| Formula | Symmetry | Method | Result |
|---|---|---|---|
| Cs3PdH5 | P4/mbm | hybrid DFT (HSE06) | calculated minimum vertical gap between the valence and conduction bands 3.38 eV; calculated band gap in the presence of spin-orbit coupling 3.16 eV |
| tetragonal P4S12U | I41/a | r2SCAN+rVV10 | energy separation to the next valence band of the same spin 0.00 eV; energy spacing ΔE between the α- and β-spin valence-band tops 0.64 eV |